Relaxed structures from a DFT study of the reaction InCH3(g) → InCH3* (adsorption of a growth species) on clean Ge(001)-2×1

They can include metastable forms and reference structures, such as a clean host or a free molecule. Learned potentials proposed many of the starting structures, and made any amorphous part.

A slab (CGe112H35In), relaxed in r2SCAN+rVV10 with the first 64 atoms held:
149
Lattice="16.001 0 0 0 16.001 0 0 0 25" pbc="T T F"
H 2 0.829 6
H 6 0.829 6
H 10.001 0.829 6
H 14.001 0.829 6
H 2 3.171 6
H 6 3.171 6
H 10.001 3.171 6
H 14.001 3.171 6
H 2 4.829 6
H 6 4.829 6
H 10.001 4.829 6
H 14.001 4.829 6
H 2 7.171 6
H 6 7.171 6
H 10.001 7.171 6
H 14.001 7.171 6
H 2 8.83 6
H 6 8.83 6
H 10.001 8.83 6
H 14.001 8.83 6
H 2 11.172 6
H 6 11.172 6
H 10.001 11.172 6
H 14.001 11.172 6
H 2 12.83 6
H 6 12.83 6
H 10.001 12.83 6
H 14.001 12.83 6
H 2 15.172 6
H 6 15.172 6
H 10.001 15.172 6
H 14.001 15.172 6
Ge 2 2 7
Ge 6 2 7
Ge 10.001 2 7
Ge 14.001 2 7
Ge 2 6 7
Ge 6 6 7
Ge 10.001 6 7
Ge 14.001 6 7
Ge 2 10.001 7
Ge 6 10.001 7
Ge 10.001 10.001 7
Ge 14.001 10.001 7
Ge 2 14.001 7
Ge 6 14.001 7
Ge 10.001 14.001 7
Ge 14.001 14.001 7
Ge 0 2 8.414
Ge 4 2 8.414
Ge 8.001 2 8.414
Ge 12.001 2 8.414
Ge 0 6 8.414
Ge 4 6 8.414
Ge 8.001 6 8.414
Ge 12.001 6 8.414
Ge 0 10.001 8.414
Ge 4 10.001 8.414
Ge 8.001 10.001 8.414
Ge 12.001 10.001 8.414
Ge 0 14.001 8.414
Ge 4 14.001 8.414
Ge 8.001 14.001 8.414
Ge 12.001 14.001 8.414
Ge 4.007 0 9.82
Ge 7.936 0 9.823
Ge 12.019 0 9.831
Ge 15.938 0 9.824
Ge 4.039 3.998 9.818
Ge 7.99 3.998 9.816
Ge 12.076 4.003 9.832
Ge 15.98 4.001 9.83
Ge 4.004 8.001 9.817
Ge 7.938 8.001 9.815
Ge 12.035 8.001 9.825
Ge 15.943 8.001 9.826
Ge 4.04 12.002 9.821
Ge 7.99 12.003 9.818
Ge 12.078 11.997 9.833
Ge 15.986 11.999 9.834
Ge 1.967 0 11.145
Ge 9.967 0.001 11.145
Ge 10.037 3.995 11.14
Ge 1.967 8.009 11.149
Ge 9.98 8.006 11.119
Ge 10.039 12.008 11.14
Ge 2.014 4.01 11.159
Ge 2.018 11.989 11.169
Ge 6.021 3.972 11.287
Ge 5.969 8.003 11.304
Ge 6.021 12.02 11.293
Ge 5.966 15.999 11.319
Ge 13.976 15.999 11.342
Ge 14.036 4.015 11.363
Ge 13.984 8.001 11.35
Ge 14.037 11.98 11.366
Ge 1.999 1.998 12.532
Ge 10.004 2.002 12.54
Ge 2.004 6.014 12.532
Ge 10.014 6.015 12.507
Ge 10.007 9.995 12.513
Ge 1.998 14.007 12.536
Ge 10.005 14.002 12.541
Ge 2.027 9.991 12.554
Ge 5.962 5.967 12.709
Ge 5.964 10.027 12.727
Ge 5.989 1.995 12.775
Ge 14.019 2 12.81
Ge 14.039 6.026 12.849
Ge 5.989 14.002 12.774
Ge 14.021 13.996 12.809
Ge 14.04 9.969 12.859
Ge 8.046 6.078 14.014
Ge 8.044 9.942 14.027
Ge 8.07 1.865 14.116
Ge 3.915 2.129 14.121
Ge 11.918 2.125 14.135
Ge 3.903 5.917 14.051
Ge 3.922 10.088 14.082
Ge 3.916 13.869 14.124
Ge 11.922 13.872 14.135
Ge 8.07 14.143 14.114
Ge 0.109 1.868 14.152
Ge 11.884 5.881 14.151
Ge 0.155 6.174 14.203
Ge 0.161 9.817 14.209
Ge 11.882 10.116 14.154
Ge 0.108 14.121 14.154
Ge 1.034 4.006 14.897
Ge 8.968 3.991 14.903
Ge 1.039 11.985 14.906
Ge 8.97 12.024 14.909
Ge 3.027 15.999 14.921
Ge 11.009 15.998 14.92
Ge 10.951 7.995 15.024
Ge 3.491 8.015 15.319
Ge 8.402 8.02 15.555
Ge 8.611 0.002 15.732
Ge 3.418 4.037 15.68
Ge 11.348 3.996 15.743
Ge 3.426 11.968 15.696
Ge 11.353 12.005 15.746
Ge 0.641 15.997 15.762
Ge 0.828 7.985 15.892
In 5.698 7.272 16.614
H 6.611 4.769 17.103
C 6.41 5.59 17.793
H 7.324 5.868 18.317
H 5.638 5.28 18.497

A slab (CGe112H35In), relaxed in r2SCAN+rVV10 with the first 64 atoms held:
149
Lattice="16.001 0 0 0 16.001 0 0 0 25" pbc="T T F"
H 2 0.829 6
H 6 0.829 6
H 10.001 0.829 6
H 14.001 0.829 6
H 2 3.171 6
H 6 3.171 6
H 10.001 3.171 6
H 14.001 3.171 6
H 2 4.829 6
H 6 4.829 6
H 10.001 4.829 6
H 14.001 4.829 6
H 2 7.171 6
H 6 7.171 6
H 10.001 7.171 6
H 14.001 7.171 6
H 2 8.83 6
H 6 8.83 6
H 10.001 8.83 6
H 14.001 8.83 6
H 2 11.172 6
H 6 11.172 6
H 10.001 11.172 6
H 14.001 11.172 6
H 2 12.83 6
H 6 12.83 6
H 10.001 12.83 6
H 14.001 12.83 6
H 2 15.172 6
H 6 15.172 6
H 10.001 15.172 6
H 14.001 15.172 6
Ge 2 2 7
Ge 6 2 7
Ge 10.001 2 7
Ge 14.001 2 7
Ge 2 6 7
Ge 6 6 7
Ge 10.001 6 7
Ge 14.001 6 7
Ge 2 10.001 7
Ge 6 10.001 7
Ge 10.001 10.001 7
Ge 14.001 10.001 7
Ge 2 14.001 7
Ge 6 14.001 7
Ge 10.001 14.001 7
Ge 14.001 14.001 7
Ge 0 2 8.414
Ge 4 2 8.414
Ge 8.001 2 8.414
Ge 12.001 2 8.414
Ge 0 6 8.414
Ge 4 6 8.414
Ge 8.001 6 8.414
Ge 12.001 6 8.414
Ge 0 10.001 8.414
Ge 4 10.001 8.414
Ge 8.001 10.001 8.414
Ge 12.001 10.001 8.414
Ge 0 14.001 8.414
Ge 4 14.001 8.414
Ge 8.001 14.001 8.414
Ge 12.001 14.001 8.414
Ge 12.079 0.003 9.833
Ge 15.986 0.002 9.834
Ge 4.003 4 9.817
Ge 7.936 4 9.814
Ge 12.035 4 9.825
Ge 15.943 4 9.825
Ge 4.039 8.003 9.818
Ge 7.99 8.003 9.816
Ge 12.076 7.996 9.833
Ge 15.982 8 9.831
Ge 4.007 12 9.82
Ge 7.936 12.001 9.822
Ge 12.02 12 9.831
Ge 15.938 12.001 9.824
Ge 4.04 15.999 9.821
Ge 7.99 15.999 9.818
Ge 1.966 3.99 11.15
Ge 9.979 3.995 11.12
Ge 10.036 8.006 11.141
Ge 1.967 11.999 11.144
Ge 9.967 12 11.144
Ge 10.04 15.995 11.14
Ge 2.018 0.012 11.169
Ge 2.015 7.989 11.161
Ge 5.968 3.997 11.303
Ge 6.021 8.028 11.286
Ge 5.966 12.002 11.318
Ge 13.977 12.002 11.342
Ge 6.021 15.98 11.291
Ge 14.039 0.02 11.366
Ge 13.984 3.999 11.35
Ge 14.035 7.985 11.364
Ge 10.008 2.007 12.514
Ge 2.003 5.984 12.533
Ge 10.011 5.986 12.509
Ge 1.998 10.003 12.535
Ge 10.005 10 12.54
Ge 1.998 13.994 12.532
Ge 10.006 14 12.539
Ge 2.029 2.009 12.557
Ge 5.964 1.972 12.723
Ge 5.958 6.032 12.71
Ge 5.988 10.006 12.772
Ge 14.02 10 12.809
Ge 5.988 13.999 12.775
Ge 14.023 14.005 12.81
Ge 14.045 2.032 12.857
Ge 14.038 5.973 12.851
Ge 8.043 2.055 14.025
Ge 8.039 5.921 14.02
Ge 3.925 1.915 14.082
Ge 3.902 6.082 14.053
Ge 3.916 9.874 14.122
Ge 11.92 9.88 14.134
Ge 8.069 10.133 14.114
Ge 8.071 13.856 14.114
Ge 3.914 14.134 14.121
Ge 11.922 14.131 14.134
Ge 11.886 1.889 14.152
Ge 0.163 2.185 14.212
Ge 0.155 5.824 14.205
Ge 11.883 6.123 14.152
Ge 0.107 10.131 14.154
Ge 0.112 13.881 14.152
Ge 1.041 0.016 14.903
Ge 1.033 7.994 14.898
Ge 8.963 8.009 14.902
Ge 3.027 12.004 14.922
Ge 11.011 12.006 14.92
Ge 8.972 15.975 14.907
Ge 10.957 4.008 15.028
Ge 3.506 3.988 15.324
Ge 8.402 3.975 15.551
Ge 3.427 0.034 15.693
Ge 11.354 -0.001 15.744
Ge 3.418 7.965 15.677
Ge 11.346 8.009 15.742
Ge 8.613 11.995 15.733
Ge 0.639 12.006 15.762
Ge 0.835 4.015 15.895
In 5.716 4.685 16.646
H 7.286 6.73 17.545
C 6.403 6.258 17.977
H 5.608 6.991 18.105
H 6.666 5.814 18.937

A slab (CGe112H35In), relaxed in r2SCAN+rVV10 with the first 64 atoms held:
149
Lattice="16.001 0 0 0 16.001 0 0 0 25" pbc="T T F"
H 2 0.829 6
H 6 0.829 6
H 10.001 0.829 6
H 14.001 0.829 6
H 2 3.171 6
H 6 3.171 6
H 10.001 3.171 6
H 14.001 3.171 6
H 2 4.829 6
H 6 4.829 6
H 10.001 4.829 6
H 14.001 4.829 6
H 2 7.171 6
H 6 7.171 6
H 10.001 7.171 6
H 14.001 7.171 6
H 2 8.83 6
H 6 8.83 6
H 10.001 8.83 6
H 14.001 8.83 6
H 2 11.172 6
H 6 11.172 6
H 10.001 11.172 6
H 14.001 11.172 6
H 2 12.83 6
H 6 12.83 6
H 10.001 12.83 6
H 14.001 12.83 6
H 2 15.172 6
H 6 15.172 6
H 10.001 15.172 6
H 14.001 15.172 6
Ge 2 2 7
Ge 6 2 7
Ge 10.001 2 7
Ge 14.001 2 7
Ge 2 6 7
Ge 6 6 7
Ge 10.001 6 7
Ge 14.001 6 7
Ge 2 10.001 7
Ge 6 10.001 7
Ge 10.001 10.001 7
Ge 14.001 10.001 7
Ge 2 14.001 7
Ge 6 14.001 7
Ge 10.001 14.001 7
Ge 14.001 14.001 7
Ge 0 2 8.414
Ge 4 2 8.414
Ge 8.001 2 8.414
Ge 12.001 2 8.414
Ge 0 6 8.414
Ge 4 6 8.414
Ge 8.001 6 8.414
Ge 12.001 6 8.414
Ge 0 10.001 8.414
Ge 4 10.001 8.414
Ge 8.001 10.001 8.414
Ge 12.001 10.001 8.414
Ge 0 14.001 8.414
Ge 4 14.001 8.414
Ge 8.001 14.001 8.414
Ge 12.001 14.001 8.414
Ge 4.011 0.002 9.819
Ge 7.961 0.002 9.821
Ge 4.064 4 9.823
Ge 7.993 4.001 9.821
Ge 12.064 4 9.824
Ge 15.983 4.001 9.831
Ge 4.011 7.997 9.816
Ge 7.961 7.998 9.818
Ge 12.02 8.001 9.83
Ge 15.926 8.004 9.832
Ge 4.063 12.001 9.815
Ge 7.996 12.001 9.817
Ge 12.058 12.001 9.825
Ge 15.967 12.002 9.824
Ge 12.017 15.999 9.834
Ge 15.924 15.998 9.833
Ge 1.961 0.005 11.14
Ge 2.034 4.002 11.146
Ge 10.034 4.002 11.145
Ge 1.964 7.995 11.14
Ge 2.02 12.007 11.119
Ge 10.034 12.012 11.149
Ge 9.986 8.01 11.16
Ge 9.983 15.989 11.168
Ge 5.98 0.02 11.293
Ge 6.034 3.999 11.319
Ge 14.025 3.998 11.342
Ge 5.979 7.973 11.287
Ge 6.032 12.004 11.304
Ge 14.018 12.002 11.35
Ge 13.967 8.015 11.363
Ge 13.963 15.981 11.366
Ge 1.995 2 12.538
Ge 10.003 2.007 12.532
Ge 1.996 6.003 12.542
Ge 10.002 5.999 12.536
Ge 1.988 10.015 12.505
Ge 9.998 10.016 12.53
Ge 1.993 13.994 12.515
Ge 9.972 13.993 12.556
Ge 6.039 9.969 12.712
Ge 6.035 14.028 12.726
Ge 6.012 2.002 12.776
Ge 13.98 1.996 12.811
Ge 6.011 5.996 12.774
Ge 13.982 6.001 12.808
Ge 13.965 10.027 12.849
Ge 13.959 13.97 12.857
Ge 3.954 10.08 14.015
Ge 3.957 13.942 14.029
Ge 0.08 1.868 14.134
Ge 8.087 1.868 14.122
Ge 3.928 2.143 14.114
Ge 3.931 5.868 14.117
Ge 0.081 6.121 14.135
Ge 8.084 6.129 14.125
Ge 8.1 9.916 14.05
Ge 8.076 14.089 14.083
Ge 11.89 2.121 14.152
Ge 11.894 5.869 14.154
Ge 0.118 9.877 14.15
Ge 11.846 10.175 14.202
Ge 11.839 13.817 14.21
Ge 0.116 14.112 14.154
Ge 3.029 0.024 14.91
Ge 0.99 3.994 14.919
Ge 8.974 3.998 14.922
Ge 3.032 7.992 14.903
Ge 10.969 8.007 14.898
Ge 10.96 15.985 14.904
Ge 1.048 11.993 15.025
Ge 8.511 12.015 15.318
Ge 3.598 12.021 15.556
Ge 0.646 0.001 15.746
Ge 3.387 4.004 15.732
Ge 0.652 7.993 15.743
Ge 8.584 8.038 15.681
Ge 8.574 15.969 15.696
Ge 11.36 3.996 15.762
Ge 11.173 11.985 15.892
In 6.305 11.266 16.612
H 5.417 8.752 17.094
C 5.588 9.58 17.784
H 4.659 9.848 18.284
H 6.348 9.286 18.507

A slab (CGe112H35In), relaxed in r2SCAN+rVV10 with the first 64 atoms held:
149
Lattice="16.001 0 0 0 16.001 0 0 0 25" pbc="T T F"
H 2 0.829 6
H 6 0.829 6
H 10.001 0.829 6
H 14.001 0.829 6
H 2 3.171 6
H 6 3.171 6
H 10.001 3.171 6
H 14.001 3.171 6
H 2 4.829 6
H 6 4.829 6
H 10.001 4.829 6
H 14.001 4.829 6
H 2 7.171 6
H 6 7.171 6
H 10.001 7.171 6
H 14.001 7.171 6
H 2 8.83 6
H 6 8.83 6
H 10.001 8.83 6
H 14.001 8.83 6
H 2 11.172 6
H 6 11.172 6
H 10.001 11.172 6
H 14.001 11.172 6
H 2 12.83 6
H 6 12.83 6
H 10.001 12.83 6
H 14.001 12.83 6
H 2 15.172 6
H 6 15.172 6
H 10.001 15.172 6
H 14.001 15.172 6
Ge 2 2 7
Ge 6 2 7
Ge 10.001 2 7
Ge 14.001 2 7
Ge 2 6 7
Ge 6 6 7
Ge 10.001 6 7
Ge 14.001 6 7
Ge 2 10.001 7
Ge 6 10.001 7
Ge 10.001 10.001 7
Ge 14.001 10.001 7
Ge 2 14.001 7
Ge 6 14.001 7
Ge 10.001 14.001 7
Ge 14.001 14.001 7
Ge 0 2 8.414
Ge 4 2 8.414
Ge 8.001 2 8.414
Ge 12.001 2 8.414
Ge 0 6 8.414
Ge 4 6 8.414
Ge 8.001 6 8.414
Ge 12.001 6 8.414
Ge 0 10.001 8.414
Ge 4 10.001 8.414
Ge 8.001 10.001 8.414
Ge 12.001 10.001 8.414
Ge 0 14.001 8.414
Ge 4 14.001 8.414
Ge 8.001 14.001 8.414
Ge 12.001 14.001 8.414
Ge 4.064 0 9.822
Ge 7.993 0 9.82
Ge 12.063 0 9.824
Ge 15.982 0 9.831
Ge 4.01 3.998 9.818
Ge 7.961 3.999 9.821
Ge 12.016 4.002 9.834
Ge 15.924 4.004 9.833
Ge 4.063 8 9.814
Ge 7.997 8 9.817
Ge 12.059 8 9.825
Ge 15.967 8 9.825
Ge 4.01 12.003 9.816
Ge 7.961 12.003 9.818
Ge 12.021 12 9.83
Ge 15.926 11.997 9.833
Ge 2.033 -0.001 11.144
Ge 10.033 0 11.145
Ge 1.962 3.993 11.14
Ge 2.021 7.995 11.12
Ge 10.034 7.992 11.149
Ge 1.964 12.005 11.141
Ge 9.983 4.011 11.168
Ge 9.986 11.991 11.159
Ge 6.034 0.002 11.318
Ge 14.024 0.002 11.343
Ge 5.979 3.981 11.292
Ge 6.032 7.998 11.303
Ge 5.98 12.029 11.287
Ge 13.965 4.021 11.367
Ge 14.018 8.001 11.351
Ge 13.966 11.986 11.364
Ge 1.994 1.999 12.54
Ge 10.002 1.994 12.536
Ge 1.993 6.006 12.513
Ge 1.988 9.985 12.509
Ge 9.995 9.987 12.532
Ge 1.995 13.999 12.539
Ge 10.001 14.003 12.532
Ge 9.974 6.009 12.553
Ge 6.036 5.974 12.726
Ge 6.038 10.033 12.709
Ge 6.011 1.999 12.773
Ge 13.98 2.005 12.809
Ge 6.011 14.007 12.774
Ge 13.981 14.001 12.811
Ge 13.962 6.033 12.859
Ge 13.962 9.975 12.85
Ge 3.957 6.062 14.029
Ge 3.958 9.925 14.017
Ge 3.93 1.86 14.113
Ge 0.078 2.129 14.135
Ge 8.083 2.132 14.124
Ge 8.079 5.912 14.08
Ge 8.096 10.083 14.051
Ge 0.082 13.877 14.134
Ge 8.083 13.873 14.121
Ge 3.93 14.138 14.115
Ge 11.892 1.88 14.154
Ge 0.119 5.886 14.154
Ge 11.839 6.184 14.209
Ge 11.844 9.827 14.204
Ge 0.117 10.119 14.153
Ge 11.89 14.132 14.153
Ge 0.991 0.003 14.92
Ge 8.972 0.003 14.921
Ge 3.03 3.979 14.909
Ge 10.962 4.016 14.905
Ge 3.033 12.014 14.901
Ge 10.963 11.994 14.9
Ge 1.051 8.007 15.027
Ge 8.508 7.985 15.315
Ge 3.601 7.984 15.555
Ge 3.39 -0.001 15.731
Ge 0.647 3.997 15.746
Ge 8.574 4.033 15.695
Ge 0.654 12.006 15.743
Ge 8.576 11.964 15.679
Ge 11.359 0.004 15.762
Ge 11.171 8.015 15.892
In 6.314 8.691 16.648
H 4.954 10.932 17.355
C 5.585 10.269 17.949
H 6.426 10.829 18.356
H 4.992 9.827 18.749

A slab (CGe112H35In), relaxed in r2SCAN+rVV10 with the first 64 atoms held:
149
Lattice="16.001 0 0 0 16.001 0 0 0 25" pbc="T T F"
H 2 0.829 6
H 6 0.829 6
H 10.001 0.829 6
H 14.001 0.829 6
H 2 3.171 6
H 6 3.171 6
H 10.001 3.171 6
H 14.001 3.171 6
H 2 4.829 6
H 6 4.829 6
H 10.001 4.829 6
H 14.001 4.829 6
H 2 7.171 6
H 6 7.171 6
H 10.001 7.171 6
H 14.001 7.171 6
H 2 8.83 6
H 6 8.83 6
H 10.001 8.83 6
H 14.001 8.83 6
H 2 11.172 6
H 6 11.172 6
H 10.001 11.172 6
H 14.001 11.172 6
H 2 12.83 6
H 6 12.83 6
H 10.001 12.83 6
H 14.001 12.83 6
H 2 15.172 6
H 6 15.172 6
H 10.001 15.172 6
H 14.001 15.172 6
Ge 2 2 7
Ge 6 2 7
Ge 10.001 2 7
Ge 14.001 2 7
Ge 2 6 7
Ge 6 6 7
Ge 10.001 6 7
Ge 14.001 6 7
Ge 2 10.001 7
Ge 6 10.001 7
Ge 10.001 10.001 7
Ge 14.001 10.001 7
Ge 2 14.001 7
Ge 6 14.001 7
Ge 10.001 14.001 7
Ge 14.001 14.001 7
Ge 0 2 8.414
Ge 4 2 8.414
Ge 8.001 2 8.414
Ge 12.001 2 8.414
Ge 0 6 8.414
Ge 4 6 8.414
Ge 8.001 6 8.414
Ge 12.001 6 8.414
Ge 0 10.001 8.414
Ge 4 10.001 8.414
Ge 8.001 10.001 8.414
Ge 12.001 10.001 8.414
Ge 0 14.001 8.414
Ge 4 14.001 8.414
Ge 8.001 14.001 8.414
Ge 12.001 14.001 8.414
Ge 4.061 0.001 9.826
Ge 7.985 0.003 9.827
Ge 12.053 0.004 9.831
Ge 15.982 0.001 9.826
Ge 4.011 3.996 9.818
Ge 7.948 3.999 9.82
Ge 12.036 3.989 9.808
Ge 15.945 3.999 9.823
Ge 4.059 8.006 9.818
Ge 7.989 8.003 9.822
Ge 12.069 8.008 9.816
Ge 15.988 8.002 9.823
Ge 4.017 11.998 9.832
Ge 7.944 11.999 9.834
Ge 11.999 11.998 9.835
Ge 15.93 12 9.826
Ge 2.027 0.001 11.145
Ge 1.973 4.001 11.147
Ge 9.999 3.981 11.114
Ge 2.032 8.004 11.142
Ge 10.042 8.037 11.131
Ge 1.963 12.002 11.144
Ge 10.02 0.007 11.164
Ge 9.962 11.98 11.183
Ge 5.97 3.993 11.31
Ge 13.979 3.998 11.327
Ge 6.022 8.021 11.316
Ge 14.032 8.009 11.325
Ge 5.977 11.99 11.344
Ge 13.96 11.996 11.335
Ge 6.029 15.996 11.335
Ge 14.024 15.998 11.334
Ge 10.083 5.998 12.429
Ge 1.993 2.001 12.536
Ge 2.012 6.004 12.532
Ge 1.988 10.002 12.536
Ge 1.994 14.002 12.534
Ge 9.996 14.006 12.543
Ge 9.976 2.02 12.559
Ge 9.951 9.985 12.595
Ge 5.99 6.004 12.735
Ge 5.979 2.005 12.79
Ge 13.997 1.999 12.793
Ge 14.011 6.003 12.775
Ge 6.017 9.993 12.824
Ge 13.968 9.997 12.803
Ge 5.995 13.997 12.798
Ge 13.987 13.998 12.798
Ge 8.16 5.976 13.882
Ge 3.901 1.874 14.134
Ge 11.904 1.861 14.14
Ge 0.083 2.129 14.133
Ge 0.095 5.876 14.119
Ge 3.931 6.135 14.125
Ge 11.922 6.184 14.098
Ge 3.908 9.877 14.121
Ge 0.069 10.131 14.126
Ge 0.079 13.87 14.129
Ge 8.082 13.852 14.137
Ge 3.905 14.13 14.131
Ge 11.899 14.116 14.142
Ge 8.05 2.096 14.16
Ge 11.885 9.838 14.161
Ge 8.087 10.046 14.209
Ge 3.016 4.011 14.913
Ge 11.088 4.037 14.873
Ge 0.981 8.006 14.914
Ge 3.004 12 14.917
Ge 10.991 11.978 14.914
Ge 0.98 15.998 14.918
Ge 8.988 15.972 14.95
Ge 8.829 7.917 15.299
Ge 8.681 4.117 15.499
Ge 3.371 -0.001 15.745
Ge 0.626 4.009 15.739
Ge 3.377 8.01 15.732
Ge 0.614 11.999 15.739
Ge 8.618 11.982 15.743
Ge 11.37 7.963 15.797
Ge 11.381 15.992 15.757
In 7.542 6.292 16.917
H 5.32 4.787 17.168
C 5.741 5.528 17.849
H 5.027 6.331 18.022
H 6.009 5.044 18.789

A slab (CGe112H35In), relaxed in r2SCAN+rVV10 with the first 64 atoms held:
149
Lattice="16.001 0 0 0 16.001 0 0 0 25" pbc="T T F"
H 2 0.829 6
H 6 0.829 6
H 10.001 0.829 6
H 14.001 0.829 6
H 2 3.171 6
H 6 3.171 6
H 10.001 3.171 6
H 14.001 3.171 6
H 2 4.829 6
H 6 4.829 6
H 10.001 4.829 6
H 14.001 4.829 6
H 2 7.171 6
H 6 7.171 6
H 10.001 7.171 6
H 14.001 7.171 6
H 2 8.83 6
H 6 8.83 6
H 10.001 8.83 6
H 14.001 8.83 6
H 2 11.172 6
H 6 11.172 6
H 10.001 11.172 6
H 14.001 11.172 6
H 2 12.83 6
H 6 12.83 6
H 10.001 12.83 6
H 14.001 12.83 6
H 2 15.172 6
H 6 15.172 6
H 10.001 15.172 6
H 14.001 15.172 6
Ge 2 2 7
Ge 6 2 7
Ge 10.001 2 7
Ge 14.001 2 7
Ge 2 6 7
Ge 6 6 7
Ge 10.001 6 7
Ge 14.001 6 7
Ge 2 10.001 7
Ge 6 10.001 7
Ge 10.001 10.001 7
Ge 14.001 10.001 7
Ge 2 14.001 7
Ge 6 14.001 7
Ge 10.001 14.001 7
Ge 14.001 14.001 7
Ge 0 2 8.414
Ge 4 2 8.414
Ge 8.001 2 8.414
Ge 12.001 2 8.414
Ge 0 6 8.414
Ge 4 6 8.414
Ge 8.001 6 8.414
Ge 12.001 6 8.414
Ge 0 10.001 8.414
Ge 4 10.001 8.414
Ge 8.001 10.001 8.414
Ge 12.001 10.001 8.414
Ge 0 14.001 8.414
Ge 4 14.001 8.414
Ge 8.001 14.001 8.414
Ge 12.001 14.001 8.414
Ge 4.017 0.003 9.833
Ge 7.944 0.002 9.833
Ge 12 0.002 9.836
Ge 15.931 0.001 9.826
Ge 4.06 3.994 9.817
Ge 7.99 3.998 9.822
Ge 12.069 3.992 9.816
Ge 15.988 3.999 9.823
Ge 4.011 8.004 9.818
Ge 7.948 8.002 9.819
Ge 12.037 8.012 9.808
Ge 15.944 8.002 9.822
Ge 4.061 12 9.826
Ge 7.985 11.998 9.827
Ge 12.053 11.996 9.832
Ge 15.982 12.001 9.826
Ge 1.963 0 11.144
Ge 2.033 3.999 11.142
Ge 10.042 3.964 11.131
Ge 1.972 8.001 11.146
Ge 9.999 8.018 11.113
Ge 2.027 12.002 11.145
Ge 9.962 0.02 11.183
Ge 10.02 11.995 11.164
Ge 5.978 0.012 11.344
Ge 13.961 0.006 11.335
Ge 6.023 3.98 11.315
Ge 14.032 3.992 11.325
Ge 5.97 8.008 11.311
Ge 13.979 8.004 11.327
Ge 6.029 12.005 11.334
Ge 14.023 12.005 11.335
Ge 10.081 6.004 12.43
Ge 1.989 2.001 12.534
Ge 2.011 5.998 12.533
Ge 1.993 10.002 12.532
Ge 1.993 14.001 12.536
Ge 9.995 13.996 12.546
Ge 9.951 2.016 12.593
Ge 9.975 9.978 12.556
Ge 5.99 5.997 12.732
Ge 6.018 2.008 12.826
Ge 13.969 2.004 12.804
Ge 14.01 5.998 12.774
Ge 5.979 9.996 12.79
Ge 13.995 10.002 12.795
Ge 5.995 14.005 12.796
Ge 13.987 14.005 12.796
Ge 8.158 6.022 13.882
Ge 0.071 1.868 14.127
Ge 3.907 2.128 14.121
Ge 11.922 5.819 14.098
Ge 3.931 5.868 14.123
Ge 0.093 6.121 14.119
Ge 0.083 9.869 14.131
Ge 3.899 10.131 14.132
Ge 11.901 10.141 14.139
Ge 3.906 13.875 14.131
Ge 11.9 13.887 14.143
Ge 0.077 14.128 14.129
Ge 8.078 14.147 14.138
Ge 8.089 1.954 14.209
Ge 11.885 2.164 14.159
Ge 8.05 9.903 14.159
Ge 3.005 0.004 14.916
Ge 10.992 0.025 14.914
Ge 0.984 3.992 14.917
Ge 3.013 7.992 14.909
Ge 11.085 7.965 14.874
Ge 0.979 12.001 14.918
Ge 8.986 12.028 14.95
Ge 8.831 4.083 15.298
Ge 8.676 7.88 15.501
Ge 0.615 -0.001 15.739
Ge 8.619 0.017 15.744
Ge 3.381 3.996 15.735
Ge 0.624 7.989 15.736
Ge 3.37 12.004 15.745
Ge 11.373 4.039 15.796
Ge 11.379 12.011 15.756
In 7.548 5.698 16.929
H 5.226 7.047 17.141
C 5.749 6.439 17.881
H 5.114 5.615 18.201
H 6.029 7.062 18.73
